(110)-oriented Y2NiF8 surface in C2/m, 11.0 Å slab
functional: PBEsol+U
largest single-site spin moment (m_max): 1.771 μ_B

Ti10ON in P-1
functional: hybrid DFT (HSE06)
average DOS within approximately ±0.4 eV of the Fermi level: 0.467 states/eV per atom

Ba7SrPb2Te10 in Amm2
functional: DFT (r2SCAN)
mean atomic volume: 41.7 A^3/atom

Sc5Si3 in P63/mcm, neutral Sc vacancy defect (v(Sc)) (15-fold site), Si-rich case, periodic cell with 32 atoms
functional: DFT (PBEsol)
formation energy E_f: 2.31 eV

Tb2CoGa8 in P4/mmm
functional: DFT (r2SCAN)
remark: not the ground state
average DOS within approximately ±0.4 eV of the Fermi level: 0.474 states/eV per atom
spin polarization around the Fermi energy: -34.08 %
largest single-site spin moment (m_max): 6.023 μ_B

(001)-oriented HfCo4Ge6 surface in I-42m, 8.5 Å slab
functional: hybrid DFT (HSE06)
work function Φ: 5.02 eV

Zr2Sn3S5Se5 in P3m1, Br on the Se site (Br(Se)) (site 5 of 5), site fraction 1/15
functional: r2SCAN+D3(BJ)
unit-cell parameter a: 3.739 Å
length of lattice vector c: 30.33 Å
average distance from the dopant site to its 3 nearest neighbors: 2.851 Å
change in average atomic volume: 0.031 %

Mg2AgGa8 in P4/mmm, neutral Ga vacancy defect (v(Ga)) (site 2 of 3), 33-atom supercell, referenced to the pure elements
functional: r2SCAN+SOC
remark: doubtful: it includes the strain energy of another functional's geometry
formation energy E_f: 0.37 eV

CdI2 in P-3m1, sheet, 2 layers
functional: MACE-MPA-0+D3(BJ) (machine-learned potential)
cleaving energy: 0.23 J/m^2

Ca3Pt2Rh2Ge4 in Immm
functional: MVS
average DOS within approximately ±0.4 eV of the Fermi level: 0.366 states/eV per atom

A15 Mo3Pt, W on the Mo site (W(Mo)), site fraction 1/24
functional: hybrid DFT (HSE06)
remark: doubtful: it includes the strain energy of another functional's geometry
substitution energy E_sub: 0.12 eV

Y2PTe in R3m
functional: AM05
average DOS within approximately ±0.4 eV of the Fermi level: 0.437 states/eV per atom

(010)-oriented Pd4Au3 surface in Immm, 3.9 Å slab
functional: hybrid DFT (HSE06)
average DOS within approximately ±0.2 eV of the Fermi level: 0.536 states/eV per atom

NaScPb2O6 in R3, neutral interstitial Sc (Sc(i)), 30-site supercell
functional: DFT (r2SCAN)
maximum host-atom displacement: 0.699 Å

Sc4As3Te in P63/mmc, P substituting for As (site 1 of 2), 1 in 18
functional: DFT (r2SCAN)
average DOS within approximately ±0.4 eV of the Fermi level: 0.306 states/eV per atom

Ni2Si3 in P63/mmc, Co on the Ni site (Co(Ni)), site fraction 1/12
functional: SevenNet-l3i5 (machine-learned potential)
substitution energy E_sub: -0.22 eV

Y2AgGe2 in P4/mbm, Si substituting for Ge, 1 in 12
functional: HISS
average DOS within approximately ±0.4 eV of the Fermi level: 0.325 states/eV per atom

Zr2S3Se in Pmn21, 2D sheet, 1-layer
functional: DFT (LDA)
remark: doubtful: it includes the strain energy of another functional's geometry
ΔHf: -1.54 eV atom⁻¹

Ti3Al in P63/mmc, W on the Al site (W(Al)), site fraction 1/6
functional: MS1
remark: doubtful: it includes the strain energy of another functional's geometry
substitution energy E_sub: 1.98 eV

Ag4Cu3 in I4mm
functional: HISS
calculated E_gap: 0.00 eV

BaZn2O3 in Immm
functional: GAM
static k value: 96.2

cinnabar (HgS) in P3221, V substituting for Hg, 1 in 12
functional: r2SCAN+rVV10
length of lattice vector c: 9.583 Å
average distance from the dopant site to its 2 nearest neighbors: 2.479 Å
change in average atomic volume: -3.676 %

In4AlPAs4 in I-4m2, (100) surface, 6.3 Å film
functional: HISS
conduction band minimum below the vacuum level: 4.48 eV

HgNO3I in Pnma, neutral Li interstitial, 48-atom cell, from the pure elements
functional: r2SCAN+rVV10
remark: doubtful: a missing or small moment may come from starting with too little spin, or none
formation energy E_f: -1.49 eV